Relaxed structures from a DFT study of Mn substituting for Al at the coincidence interface of IrAl(110) with Ta-terminated WC-type TaN(0001)

They can include metastable forms and reference structures, such as a clean host or a free molecule. Learned potentials proposed many of the starting structures, and made any amorphous part.

A periodic cell (Al53Ir54MnN48Ta64, net moment 4.1 μB), relaxed in r2SCAN with the first 50 atoms held:
220
Lattice="8.9807 4.2335 0 -8.9807 8.4671 0 -0.5475 1.3397 24.128" pbc="T T T"
Ir -3.8 4.729 0.184
Ir -0.781 4.679 0.174
Ir 2.305 4.663 0.249
Al 0.721 6.828 0.224
Al 3.76 6.801 0.234
Al -5.242 6.853 0.241
Al -2.272 6.851 0.223
Ir -0.743 9.007 0.238
Ir 2.211 8.989 0.209
Al -2.178 2.548 0.258
Al 0.869 2.566 0.292
Al 3.873 2.607 0.28
Ir 5.349 4.683 0.311
Ir 8.356 4.711 0.299
Ir -6.637 8.971 0.268
Ir -3.69 8.994 0.253
Al -2.155 11.092 0.263
Al 0.787 11.089 0.253
N 6.431 4.882 20.532
N 3.621 5.139 20.525
N 0.834 5.423 20.512
N -1.95 5.707 20.502
N -4.744 5.977 20.511
N 5.324 7.54 20.527
N 2.542 7.819 20.501
N -0.244 8.087 20.492
N -3.048 8.346 20.498
N -5.87 8.606 20.514
N 1.433 10.465 20.53
N -1.383 10.711 20.544
N 0.279 13.097 20.529
N 1.943 2.751 20.558
N -0.867 3.027 20.556
N -4.211 10.957 20.553
Ta -1.684 7.385 21.946
Ta 0.398 1.987 22.042
Ta 4.907 4.146 22.007
Ta 2.093 4.402 21.99
Ta -0.686 4.708 21.983
Ta -3.432 4.993 21.979
Ta 6.559 6.486 22.028
Ta 3.816 6.78 21.996
Ta 1.089 7.094 21.966
Ta -4.498 7.653 21.966
Ta -7.346 7.911 21.991
Ta 2.78 9.493 21.986
Ta -0.026 9.739 22.005
Ta -2.857 9.975 22.02
Ta -5.717 10.211 22.03
Ta -1.227 12.38 22.002
Al -2.227 4.698 2.301
Al 0.778 4.701 2.306
Al 0.778 8.943 2.349
Al 3.762 8.936 2.322
Ir -0.695 2.583 2.404
Ir 2.311 2.578 2.434
Al 3.792 4.705 2.355
Al 6.8 4.708 2.395
Ir -6.693 6.84 2.422
Ir -3.712 6.833 2.389
Ir -0.726 6.822 2.365
Ir 2.269 6.821 2.367
Ir 5.275 6.822 2.384
Al -8.166 8.944 2.409
Al -5.178 8.948 2.399
Al -2.199 8.948 2.376
Ir -0.693 11.067 2.45
Ir -3.677 11.053 2.455
Al -2.2 2.594 4.487
Al 0.797 2.594 4.508
Al 3.796 2.592 4.53
Ir -3.701 4.711 4.472
Ir -0.706 4.709 4.469
Ir 2.289 4.708 4.488
Ir 5.285 4.71 4.515
Ir 8.28 4.712 4.535
Al -5.197 6.826 4.506
Al -2.205 6.822 4.482
Al 0.788 6.822 4.469
Al 3.784 6.824 4.473
Ir -6.687 8.943 4.54
Ir -3.694 8.937 4.528
Ir -0.703 8.937 4.507
Ir 2.287 8.942 4.487
Al -2.195 11.058 4.537
Al 0.793 11.059 4.529
Ir -0.703 2.595 6.608
Ir 2.288 2.595 6.632
Al -2.193 4.71 6.585
Al 0.794 4.712 6.593
Al 3.785 4.711 6.614
Al 6.776 4.708 6.638
Ir -6.691 6.826 6.63
Ir -3.695 6.828 6.604
Ir -0.7 6.829 6.582
Ir 2.295 6.828 6.579
Ir 5.288 6.828 6.587
Al -8.193 8.941 6.65
Al -5.197 8.943 6.648
Al -2.2 8.946 6.634
Al 0.798 8.945 6.612
Al 3.798 8.944 6.591
Ir -3.699 11.058 6.644
Ir -0.707 11.056 6.645
Ir -3.672 4.711 8.666
Ir -0.691 4.725 8.673
Ir 2.287 4.73 8.7
Ir 5.26 4.724 8.71
Ir 8.27 4.715 8.733
Al -2.178 6.832 8.726
Al 0.817 6.834 8.711
Al 3.809 6.838 8.723
Ir -3.703 8.945 8.735
Ir -0.693 8.939 8.712
Ir 2.314 8.935 8.684
Al -2.196 2.59 8.755
Al 0.782 2.601 8.774
Al 3.764 2.594 8.802
Al -5.185 6.828 8.767
Ir -6.707 8.943 8.751
Al -2.225 11.071 8.84
Al 0.782 11.058 8.81
Ir -3.629 6.814 10.816
Ir -0.618 6.843 10.826
Al 0.877 8.923 10.824
Al 3.88 8.968 10.835
Ir -0.738 2.681 10.891
Ir 2.212 2.653 10.918
Mn 6.719 4.722 10.945
Al -2.147 4.76 10.855
Al 0.797 4.753 10.872
Al 3.765 4.752 10.872
Ir -6.674 6.785 10.876
Ir 2.351 6.868 10.854
Ir 5.304 6.901 10.878
Al -5.234 8.923 10.884
Al -2.174 8.91 10.857
Al -8.278 8.96 10.888
Ir -0.747 11.018 10.956
Ir -3.811 11.064 10.957
Ta 0.53 2.064 13.246
Ta -3.512 4.932 13.247
Ta 6.682 6.545 13.23
Ta 3.825 6.763 13.221
Ta 0.959 7.008 13.206
Ta -1.862 7.275 13.22
Ta 5.038 4.205 13.287
Ta 2.197 4.466 13.264
Ta -0.666 4.702 13.253
Ta -4.605 7.573 13.25
Ta -7.332 7.891 13.281
Ta 2.654 9.425 13.256
Ta -0.128 9.732 13.262
Ta -2.877 10.019 13.268
Ta -5.642 10.283 13.267
Ta -1.122 12.412 13.3
N 1.992 2.789 14.724
N -0.825 3.035 14.714
N 3.668 5.162 14.742
N 0.837 5.418 14.724
N -1.991 5.67 14.72
N -4.799 5.929 14.72
N 5.327 7.514 14.704
N 2.503 7.774 14.69
N -0.306 8.049 14.691
N -3.096 8.331 14.72
N -5.879 8.612 14.747
N 1.396 10.449 14.731
N -1.388 10.731 14.744
N -4.184 11.001 14.741
N 6.49 4.905 14.753
N -8.665 8.882 14.76
Ta 1.025 7.086 16.149
Ta 0.482 2.071 16.178
Ta 4.973 4.186 16.184
Ta 2.159 4.447 16.169
Ta -0.655 4.706 16.159
Ta -3.466 4.966 16.156
Ta 6.651 6.563 16.17
Ta 3.837 6.822 16.159
Ta -1.78 7.351 16.152
Ta -4.581 7.619 16.166
Ta -7.379 7.889 16.183
Ta 2.71 9.465 16.16
Ta -0.09 9.735 16.168
Ta -2.891 10.004 16.176
Ta -5.694 10.274 16.181
Ta -1.199 12.39 16.19
N 1.968 2.775 17.637
N -0.842 3.038 17.631
N 6.459 4.892 17.641
N 3.649 5.153 17.632
N 0.841 5.417 17.618
N -1.965 5.681 17.611
N -4.768 5.948 17.614
N 5.332 7.533 17.621
N 2.527 7.799 17.612
N -0.276 8.067 17.608
N -3.081 8.333 17.615
N -5.885 8.599 17.629
N -8.692 8.865 17.641
N 1.409 10.45 17.623
N -1.396 10.715 17.632
N -4.203 10.979 17.638
Ta 0.465 2.063 19.098
Ta 4.956 4.176 19.096
Ta 2.148 4.439 19.085
Ta -0.654 4.707 19.075
Ta -3.455 4.976 19.071
Ta 6.639 6.56 19.09
Ta 3.837 6.826 19.076
Ta 1.038 7.094 19.062
Ta -1.761 7.362 19.058
Ta -4.567 7.627 19.071
Ta -7.379 7.89 19.089
Ta 2.726 9.479 19.072
Ta -0.078 9.745 19.079
Ta -2.887 10.005 19.087
Ta -5.701 10.266 19.095
Ta -1.213 12.384 19.098

A periodic cell (Al53Ir54MnN48Ta64, net moment 4.1 μB), relaxed in r2SCAN with the first 50 atoms held:
220
Lattice="8.9807 4.2335 0 -8.9807 8.4671 0 -0.5475 1.3397 24.128" pbc="T T T"
Ir -3.8 4.729 0.184
Ir -0.781 4.679 0.174
Ir 2.305 4.663 0.249
Al 0.721 6.828 0.224
Al 3.76 6.801 0.234
Al -5.242 6.853 0.241
Al -2.272 6.851 0.223
Ir -0.743 9.007 0.238
Ir 2.211 8.989 0.209
Al -2.178 2.548 0.258
Al 0.869 2.566 0.292
Al 3.873 2.607 0.28
Ir 5.349 4.683 0.311
Ir 8.356 4.711 0.299
Ir -6.637 8.971 0.268
Ir -3.69 8.994 0.253
Al -2.155 11.092 0.263
Al 0.787 11.089 0.253
N 6.431 4.882 20.532
N 3.621 5.139 20.525
N 0.834 5.423 20.512
N -1.95 5.707 20.502
N -4.744 5.977 20.511
N 5.324 7.54 20.527
N 2.542 7.819 20.501
N -0.244 8.087 20.492
N -3.048 8.346 20.498
N -5.87 8.606 20.514
N 1.433 10.465 20.53
N -1.383 10.711 20.544
N 0.279 13.097 20.529
N 1.943 2.751 20.558
N -0.867 3.027 20.556
N -4.211 10.957 20.553
Ta -1.684 7.385 21.946
Ta 0.398 1.987 22.042
Ta 4.907 4.146 22.007
Ta 2.093 4.402 21.99
Ta -0.686 4.708 21.983
Ta -3.432 4.993 21.979
Ta 6.559 6.486 22.028
Ta 3.816 6.78 21.996
Ta 1.089 7.094 21.966
Ta -4.498 7.653 21.966
Ta -7.346 7.911 21.991
Ta 2.78 9.493 21.986
Ta -0.026 9.739 22.005
Ta -2.857 9.975 22.02
Ta -5.717 10.211 22.03
Ta -1.227 12.38 22.002
Al -2.23 4.693 2.301
Al 0.776 4.696 2.306
Al 0.775 8.938 2.349
Al 3.758 8.93 2.322
Ir -0.698 2.579 2.404
Ir 2.308 2.574 2.433
Al 3.789 4.701 2.355
Al 6.798 4.703 2.395
Ir -6.696 6.834 2.422
Ir -3.715 6.828 2.39
Ir -0.73 6.817 2.366
Ir 2.266 6.816 2.366
Ir 5.272 6.817 2.385
Al -8.169 8.939 2.409
Al -5.18 8.943 2.399
Al -2.201 8.943 2.376
Ir -0.696 11.062 2.45
Ir -3.679 11.048 2.455
Al -2.205 2.585 4.487
Al 0.792 2.586 4.507
Al 3.789 2.584 4.529
Ir -3.707 4.701 4.473
Ir -0.712 4.701 4.469
Ir 2.282 4.7 4.486
Ir 5.279 4.701 4.515
Ir 8.275 4.703 4.534
Al -5.204 6.816 4.508
Al -2.211 6.814 4.483
Al 0.782 6.813 4.468
Al 3.777 6.815 4.472
Ir -6.693 8.933 4.538
Ir -3.7 8.929 4.53
Ir -0.709 8.927 4.508
Ir 2.281 8.932 4.487
Al -2.199 11.049 4.538
Al 0.788 11.049 4.529
Ir -0.71 2.584 6.605
Ir 2.279 2.584 6.628
Al -2.2 4.698 6.583
Al 0.787 4.698 6.593
Al 3.776 4.699 6.613
Al 6.767 4.696 6.634
Ir -6.701 6.809 6.63
Ir -3.702 6.814 6.605
Ir -0.707 6.817 6.585
Ir 2.286 6.816 6.579
Ir 5.279 6.813 6.589
Al -8.2 8.928 6.649
Al -5.207 8.929 6.646
Al -2.209 8.932 6.634
Al 0.79 8.934 6.615
Al 3.787 8.932 6.592
Ir -3.709 11.049 6.644
Ir -0.713 11.042 6.645
Al -2.204 2.588 8.744
Ir -3.683 4.691 8.666
Ir -0.699 4.706 8.673
Ir 2.279 4.713 8.697
Ir 5.257 4.708 8.728
Ir 8.231 4.698 8.724
Al -2.188 6.814 8.729
Al 0.807 6.818 8.712
Al 3.796 6.821 8.72
Ir -6.707 8.927 8.733
Ir -3.715 8.927 8.735
Ir -0.706 8.924 8.717
Ir 2.302 8.919 8.687
Al 0.772 2.567 8.781
Al 3.753 2.577 8.797
Al -5.199 6.811 8.769
Al -2.238 11.039 8.817
Al 0.765 11.056 8.836
Ir -3.644 6.785 10.815
Ir -0.632 6.821 10.825
Al 0.859 8.905 10.823
Al 3.872 8.937 10.835
Ir 2.204 2.648 10.92
Ir -0.74 2.653 10.893
Al -2.156 4.733 10.858
Al 0.786 4.738 10.867
Al 3.738 4.728 10.881
Al 6.723 4.725 10.889
Ir -6.676 6.757 10.898
Ir 2.341 6.846 10.852
Ir 5.289 6.862 10.871
Mn -8.271 8.918 10.943
Al -5.259 8.916 10.879
Al -2.208 8.884 10.858
Ir -3.813 11.073 10.938
Ir -0.817 10.999 10.959
Ta 0.536 2.078 13.242
Ta -3.512 4.938 13.246
Ta 6.682 6.531 13.233
Ta 3.82 6.771 13.219
Ta 0.958 7.014 13.207
Ta -1.854 7.283 13.221
Ta 5.045 4.219 13.284
Ta 2.193 4.472 13.263
Ta -0.667 4.701 13.253
Ta -4.59 7.586 13.254
Ta -7.315 7.9 13.285
Ta 2.661 9.438 13.259
Ta -0.116 9.747 13.259
Ta -2.863 10.027 13.268
Ta -5.637 10.292 13.261
Ta -1.121 12.415 13.305
N 1.995 2.794 14.724
N -0.825 3.037 14.712
N 3.669 5.166 14.739
N 0.837 5.422 14.725
N -1.987 5.673 14.717
N -4.793 5.937 14.723
N 5.329 7.516 14.7
N 2.505 7.781 14.69
N -0.301 8.057 14.692
N -3.089 8.34 14.721
N 1.403 10.456 14.735
N -1.382 10.738 14.744
N -4.178 11.008 14.737
N 6.493 4.91 14.756
N -5.87 8.62 14.751
N -8.661 8.885 14.76
Ta 1.028 7.09 16.149
Ta 0.484 2.074 16.177
Ta 4.975 4.19 16.183
Ta 2.161 4.451 16.169
Ta -0.653 4.709 16.159
Ta -3.463 4.97 16.155
Ta 6.653 6.566 16.17
Ta 3.839 6.826 16.158
Ta -1.777 7.356 16.152
Ta -4.576 7.624 16.168
Ta -7.375 7.894 16.184
Ta 2.714 9.469 16.162
Ta -0.086 9.739 16.168
Ta -2.887 10.01 16.176
Ta -5.689 10.279 16.179
Ta -1.197 12.394 16.192
N 1.97 2.778 17.636
N -0.84 3.04 17.631
N 6.461 4.895 17.642
N 3.651 5.156 17.631
N 0.842 5.42 17.617
N -1.963 5.684 17.611
N -4.766 5.951 17.614
N 5.333 7.536 17.621
N 2.529 7.802 17.612
N -0.274 8.07 17.608
N -3.078 8.336 17.615
N -5.882 8.603 17.63
N -8.69 8.867 17.641
N 1.411 10.453 17.624
N -1.393 10.718 17.633
N -4.201 10.982 17.637
Ta 0.466 2.064 19.097
Ta 4.956 4.177 19.096
Ta 2.149 4.441 19.085
Ta -0.653 4.708 19.075
Ta -3.454 4.977 19.071
Ta 6.639 6.561 19.09
Ta 3.838 6.827 19.075
Ta 1.039 7.096 19.061
Ta -1.76 7.363 19.058
Ta -4.566 7.629 19.071
Ta -7.378 7.892 19.089
Ta 2.727 9.48 19.073
Ta -0.076 9.746 19.079
Ta -2.886 10.007 19.087
Ta -5.7 10.268 19.094
Ta -1.212 12.385 19.098

A periodic cell (Al53Ir54MnN48Ta64, net moment 4.1 μB), relaxed in r2SCAN with the first 50 atoms held:
220
Lattice="8.9807 4.2335 0 -8.9807 8.4671 0 -0.5475 1.3397 24.128" pbc="T T T"
Ir -3.8 4.729 0.184
Ir -0.781 4.679 0.174
Ir 2.305 4.663 0.249
Al 0.721 6.828 0.224
Al 3.76 6.801 0.234
Al -5.242 6.853 0.241
Al -2.272 6.851 0.223
Ir -0.743 9.007 0.238
Ir 2.211 8.989 0.209
Al -2.178 2.548 0.258
Al 0.869 2.566 0.292
Al 3.873 2.607 0.28
Ir 5.349 4.683 0.311
Ir 8.356 4.711 0.299
Ir -6.637 8.971 0.268
Ir -3.69 8.994 0.253
Al -2.155 11.092 0.263
Al 0.787 11.089 0.253
N 6.431 4.882 20.532
N 3.621 5.139 20.525
N 0.834 5.423 20.512
N -1.95 5.707 20.502
N -4.744 5.977 20.511
N 5.324 7.54 20.527
N 2.542 7.819 20.501
N -0.244 8.087 20.492
N -3.048 8.346 20.498
N -5.87 8.606 20.514
N 1.433 10.465 20.53
N -1.383 10.711 20.544
N 0.279 13.097 20.529
N 1.943 2.751 20.558
N -0.867 3.027 20.556
N -4.211 10.957 20.553
Ta -1.684 7.385 21.946
Ta 0.398 1.987 22.042
Ta 4.907 4.146 22.007
Ta 2.093 4.402 21.99
Ta -0.686 4.708 21.983
Ta -3.432 4.993 21.979
Ta 6.559 6.486 22.028
Ta 3.816 6.78 21.996
Ta 1.089 7.094 21.966
Ta -4.498 7.653 21.966
Ta -7.346 7.911 21.991
Ta 2.78 9.493 21.986
Ta -0.026 9.739 22.005
Ta -2.857 9.975 22.02
Ta -5.717 10.211 22.03
Ta -1.227 12.38 22.002
Al -2.226 4.699 2.301
Al 0.779 4.702 2.307
Al 0.779 8.946 2.348
Al 3.762 8.938 2.322
Ir -0.695 2.585 2.405
Ir 2.311 2.58 2.433
Al 3.793 4.707 2.355
Al 6.801 4.71 2.396
Ir -6.692 6.842 2.421
Ir -3.71 6.835 2.389
Ir -0.725 6.823 2.366
Ir 2.27 6.823 2.367
Ir 5.276 6.824 2.384
Al -8.166 8.947 2.409
Al -5.177 8.95 2.399
Al -2.198 8.95 2.376
Ir -0.693 11.07 2.45
Ir -3.676 11.055 2.455
Al -2.2 2.597 4.489
Al 0.8 2.597 4.509
Al 3.796 2.596 4.529
Ir -3.699 4.714 4.472
Ir -0.704 4.711 4.472
Ir 2.29 4.711 4.488
Ir 5.286 4.714 4.515
Ir 8.281 4.716 4.537
Al -5.196 6.829 4.505
Al -2.204 6.826 4.482
Al 0.791 6.825 4.469
Al 3.785 6.828 4.473
Ir -6.686 8.945 4.538
Ir -3.692 8.941 4.527
Ir -0.701 8.942 4.507
Ir 2.289 8.947 4.486
Al -2.194 11.063 4.537
Al 0.795 11.064 4.527
Ir -0.699 2.597 6.613
Ir 2.291 2.596 6.632
Al -2.191 4.716 6.583
Al 0.799 4.717 6.594
Al 3.787 4.716 6.617
Al 6.777 4.714 6.638
Ir -6.689 6.832 6.629
Ir -3.694 6.834 6.601
Ir -0.697 6.836 6.582
Ir 2.298 6.835 6.578
Ir 5.29 6.833 6.588
Al -5.196 8.949 6.648
Al 3.799 8.949 6.591
Al -2.199 8.95 6.63
Al 0.802 8.951 6.61
Ir -3.699 11.064 6.644
Ir -0.704 11.065 6.646
Al -8.189 8.947 6.651
Al -2.192 2.613 8.748
Ir -3.671 4.72 8.664
Ir -0.691 4.733 8.672
Ir 2.283 4.737 8.689
Ir 5.287 4.731 8.717
Al -2.176 6.838 8.723
Al 0.825 6.842 8.712
Al 3.81 6.833 8.734
Ir -0.69 8.946 8.71
Ir 2.318 8.945 8.681
Ir -3.702 8.951 8.731
Al 0.786 2.607 8.777
Al 3.766 2.615 8.82
Ir 8.263 4.717 8.753
Al -5.184 6.837 8.764
Ir -6.705 8.951 8.752
Al -2.222 11.062 8.817
Al 0.784 11.065 8.811
Ir -3.622 6.824 10.813
Ir -0.616 6.854 10.825
Al 0.878 8.938 10.818
Al 3.883 8.985 10.833
Ir 2.204 2.634 10.935
Ir -0.737 2.681 10.89
Mn 3.757 4.744 10.929
Al -2.141 4.766 10.86
Al 0.813 4.765 10.858
Al 6.699 4.755 10.891
Ir -6.675 6.799 10.874
Ir 2.355 6.898 10.864
Ir 5.304 6.917 10.875
Al -5.217 8.933 10.883
Al -2.169 8.915 10.854
Al -8.263 8.96 10.896
Ir -0.771 11.04 10.95
Ir -3.766 11.068 10.953
Ta -3.513 4.933 13.246
Ta 6.678 6.531 13.232
Ta 3.826 6.78 13.221
Ta 0.962 7.007 13.205
Ta -1.862 7.27 13.217
Ta 0.529 2.058 13.252
Ta 5.041 4.204 13.284
Ta 2.193 4.459 13.26
Ta -0.66 4.699 13.251
Ta -4.609 7.568 13.252
Ta -7.336 7.884 13.28
Ta 2.655 9.421 13.258
Ta -0.13 9.73 13.261
Ta -2.877 10.011 13.27
Ta -5.647 10.279 13.266
Ta -1.13 12.413 13.304
N 1.99 2.785 14.725
N -0.827 3.033 14.712
N 3.667 5.16 14.737
N 0.837 5.416 14.726
N -1.99 5.668 14.717
N -4.8 5.928 14.722
N 5.329 7.512 14.704
N 2.502 7.774 14.694
N -0.307 8.049 14.689
N -3.098 8.327 14.718
N -5.88 8.608 14.749
N 1.393 10.446 14.73
N -1.39 10.73 14.743
N -4.185 10.997 14.74
N 6.489 4.904 14.757
N -8.669 8.878 14.76
Ta 1.025 7.084 16.149
Ta 0.48 2.069 16.179
Ta 4.972 4.184 16.182
Ta 2.159 4.445 16.168
Ta -0.655 4.704 16.158
Ta -3.466 4.965 16.155
Ta 6.651 6.562 16.17
Ta 3.837 6.821 16.159
Ta -1.781 7.35 16.151
Ta -4.581 7.617 16.167
Ta -7.381 7.887 16.183
Ta 2.709 9.464 16.161
Ta -0.091 9.733 16.167
Ta -2.892 10.003 16.176
Ta -5.695 10.271 16.18
Ta -1.201 12.388 16.192
N 1.967 2.774 17.636
N -0.842 3.037 17.632
N 6.458 4.891 17.642
N 3.649 5.152 17.631
N 0.84 5.416 17.617
N -1.965 5.68 17.611
N -4.768 5.947 17.614
N 5.332 7.533 17.622
N 2.527 7.798 17.611
N -0.276 8.066 17.608
N -3.081 8.332 17.615
N -5.886 8.598 17.629
N -8.693 8.863 17.642
N 1.408 10.449 17.623
N -1.397 10.714 17.633
N -4.204 10.978 17.637
Ta 0.465 2.062 19.098
Ta 4.955 4.175 19.096
Ta 2.148 4.439 19.085
Ta -0.654 4.706 19.075
Ta -3.455 4.975 19.071
Ta 6.638 6.559 19.09
Ta 3.837 6.825 19.076
Ta 1.038 7.094 19.061
Ta -1.761 7.361 19.057
Ta -4.567 7.626 19.071
Ta -7.379 7.89 19.089
Ta 2.725 9.478 19.073
Ta -0.078 9.744 19.079
Ta -2.888 10.005 19.087
Ta -5.701 10.266 19.094
Ta -1.213 12.383 19.099

A periodic cell (Al53Ir54MnN48Ta64, net moment 4 μB), relaxed in r2SCAN with the first 50 atoms held:
220
Lattice="8.9807 4.2335 0 -8.9807 8.4671 0 -0.5475 1.3397 24.128" pbc="T T T"
Ir -3.8 4.729 0.184
Ir -0.781 4.679 0.174
Ir 2.305 4.663 0.249
Al 0.721 6.828 0.224
Al 3.76 6.801 0.234
Al -5.242 6.853 0.241
Al -2.272 6.851 0.223
Ir -0.743 9.007 0.238
Ir 2.211 8.989 0.209
Al -2.178 2.548 0.258
Al 0.869 2.566 0.292
Al 3.873 2.607 0.28
Ir 5.349 4.683 0.311
Ir 8.356 4.711 0.299
Ir -6.637 8.971 0.268
Ir -3.69 8.994 0.253
Al -2.155 11.092 0.263
Al 0.787 11.089 0.253
N 6.431 4.882 20.532
N 3.621 5.139 20.525
N 0.834 5.423 20.512
N -1.95 5.707 20.502
N -4.744 5.977 20.511
N 5.324 7.54 20.527
N 2.542 7.819 20.501
N -0.244 8.087 20.492
N -3.048 8.346 20.498
N -5.87 8.606 20.514
N 1.433 10.465 20.53
N -1.383 10.711 20.544
N 0.279 13.097 20.529
N 1.943 2.751 20.558
N -0.867 3.027 20.556
N -4.211 10.957 20.553
Ta -1.684 7.385 21.946
Ta 0.398 1.987 22.042
Ta 4.907 4.146 22.007
Ta 2.093 4.402 21.99
Ta -0.686 4.708 21.983
Ta -3.432 4.993 21.979
Ta 6.559 6.486 22.028
Ta 3.816 6.78 21.996
Ta 1.089 7.094 21.966
Ta -4.498 7.653 21.966
Ta -7.346 7.911 21.991
Ta 2.78 9.493 21.986
Ta -0.026 9.739 22.005
Ta -2.857 9.975 22.02
Ta -5.717 10.211 22.03
Ta -1.227 12.38 22.002
Al -2.228 4.696 2.301
Al 0.777 4.699 2.306
Al 0.777 8.942 2.348
Al 3.76 8.934 2.322
Ir -0.697 2.582 2.405
Ir 2.309 2.577 2.433
Al 3.791 4.704 2.356
Al 6.799 4.707 2.396
Ir -6.693 6.838 2.421
Ir -3.712 6.832 2.39
Ir -0.727 6.82 2.367
Ir 2.268 6.82 2.367
Ir 5.274 6.821 2.385
Al -8.167 8.943 2.409
Al -5.179 8.947 2.399
Al -2.2 8.947 2.376
Ir -0.695 11.066 2.449
Ir -3.678 11.052 2.455
Al -2.202 2.59 4.489
Al 0.796 2.591 4.508
Al 3.791 2.59 4.529
Ir -3.702 4.707 4.474
Ir -0.708 4.705 4.472
Ir 2.285 4.705 4.488
Ir 5.282 4.708 4.516
Ir 8.278 4.709 4.535
Al -5.199 6.823 4.506
Al -2.207 6.82 4.484
Al 0.786 6.82 4.47
Al 3.78 6.822 4.473
Ir -6.689 8.939 4.538
Ir -3.696 8.936 4.529
Ir -0.705 8.936 4.507
Ir 2.285 8.94 4.486
Al -2.197 11.057 4.536
Al 0.792 11.057 4.527
Ir -0.703 2.585 6.612
Ir 2.284 2.587 6.632
Al -2.194 4.708 6.585
Al 0.793 4.708 6.598
Al 3.78 4.708 6.614
Al 6.774 4.705 6.637
Ir -6.697 6.824 6.629
Ir -3.699 6.826 6.604
Ir -0.701 6.829 6.584
Ir 2.291 6.827 6.579
Ir 5.286 6.821 6.59
Al -5.202 8.939 6.646
Al -2.203 8.941 6.631
Al 0.795 8.941 6.612
Al 3.792 8.942 6.59
Ir -3.703 11.058 6.645
Ir -0.709 11.056 6.645
Al -8.196 8.939 6.652
Al -2.197 2.6 8.746
Ir -3.68 4.706 8.663
Ir -0.704 4.72 8.667
Ir 2.301 4.727 8.691
Ir 5.272 4.719 8.728
Al -2.182 6.829 8.728
Al 0.815 6.818 8.726
Al 3.804 6.836 8.722
Ir -3.71 8.941 8.733
Ir -0.699 8.938 8.713
Ir 2.308 8.935 8.683
Al 0.778 2.611 8.793
Al 3.758 2.588 8.8
Ir 8.254 4.706 8.752
Al -5.193 6.825 8.766
Ir -6.715 8.939 8.751
Al -2.229 11.051 8.815
Al 0.775 11.054 8.812
Al -2.14 4.751 10.843
Ir -3.639 6.807 10.814
Ir -0.636 6.861 10.839
Al 0.868 8.927 10.816
Al 3.881 8.965 10.832
Ir -0.756 2.639 10.905
Ir 2.229 2.625 10.936
Mn 0.796 4.746 10.912
Al 3.73 4.747 10.871
Al 6.701 4.735 10.897
Ir -6.685 6.785 10.879
Ir 2.357 6.885 10.862
Ir 5.294 6.884 10.873
Al -8.262 8.948 10.894
Al -5.228 8.921 10.885
Al -2.189 8.909 10.855
Ir -0.792 11.034 10.948
Ir -3.796 11.082 10.94
Ta -0.664 4.699 13.24
Ta -3.506 4.933 13.244
Ta 6.679 6.528 13.236
Ta 3.82 6.769 13.222
Ta 0.965 7.027 13.208
Ta -1.855 7.283 13.221
Ta 0.531 2.057 13.251
Ta 5.036 4.215 13.286
Ta 2.191 4.461 13.255
Ta -4.596 7.577 13.253
Ta -7.324 7.891 13.284
Ta 2.661 9.428 13.256
Ta -0.122 9.736 13.26
Ta -2.872 10.024 13.27
Ta -5.64 10.28 13.269
Ta -1.124 12.416 13.302
N 1.992 2.787 14.723
N -0.825 3.034 14.709
N 3.667 5.162 14.741
N 0.836 5.42 14.719
N -1.987 5.671 14.716
N -4.795 5.931 14.72
N 5.329 7.514 14.703
N 2.505 7.777 14.693
N -0.304 8.056 14.695
N -3.092 8.336 14.721
N -5.875 8.613 14.75
N 1.398 10.45 14.73
N -1.386 10.736 14.742
N -4.183 11.003 14.741
N 6.489 4.905 14.755
N -8.664 8.879 14.761
Ta 1.027 7.087 16.149
Ta 0.482 2.071 16.178
Ta 4.973 4.187 16.184
Ta 2.159 4.448 16.166
Ta -0.654 4.707 16.154
Ta -3.464 4.967 16.154
Ta 6.652 6.564 16.171
Ta 3.839 6.823 16.159
Ta -1.778 7.353 16.152
Ta -4.578 7.62 16.167
Ta -7.378 7.89 16.184
Ta 2.712 9.467 16.16
Ta -0.089 9.736 16.168
Ta -2.89 10.007 16.176
Ta -5.692 10.275 16.181
Ta -1.199 12.39 16.192
N 1.968 2.776 17.636
N -0.841 3.038 17.63
N 6.459 4.893 17.642
N 3.649 5.154 17.631
N 0.841 5.418 17.616
N -1.963 5.682 17.609
N -4.767 5.949 17.613
N 5.333 7.534 17.621
N 2.528 7.8 17.612
N -0.275 8.068 17.608
N -3.079 8.334 17.615
N -5.884 8.6 17.63
N -8.691 8.865 17.642
N 1.41 10.451 17.623
N -1.395 10.716 17.633
N -4.203 10.98 17.638
Ta 0.466 2.063 19.097
Ta 4.956 4.176 19.097
Ta 2.148 4.44 19.084
Ta -0.654 4.707 19.074
Ta -3.454 4.976 19.07
Ta 6.639 6.56 19.09
Ta 3.837 6.826 19.076
Ta 1.039 7.095 19.061
Ta -1.761 7.362 19.057
Ta -4.566 7.627 19.071
Ta -7.379 7.891 19.089
Ta 2.727 9.479 19.073
Ta -0.077 9.745 19.079
Ta -2.887 10.006 19.088
Ta -5.701 10.267 19.095
Ta -1.212 12.384 19.099
